With rev-vdW-DF2, we obtain for Cl in place of one Si atom 4.5 Å below the Mo/Si-terminated tetragonal MoSi2(110) surface a Δz of Cl from the topmost clean-surface atoms (positive outward) of -4.46 angstrom, a Cl displacement from the ideal lattice site of 0.09 angstrom, a d_min(Cl–Mo) of 2.52 angstrom, a d_min(Cl–Si) of 2.72 angstrom, a Bader effective charge of Cl of -0.65 e and a Δr_max (host atoms) of 0.16 angstrom.
With rev-vdW-DF2, we obtain for Cl/Mo(110) (most favorable site, 1.8 Cl atoms nm⁻²) a Δz of Cl from the topmost clean-surface atoms (positive outward) of 1.93 angstrom, a d_min(Cl–Mo) of 2.49 angstrom and a Bader effective charge of Cl of -0.60 e.